orthorhombic ThSnTe₃ (Pnma) was studied in r²SCAN+rVV10, where its magnetic moment equals 0.00 μB/atom.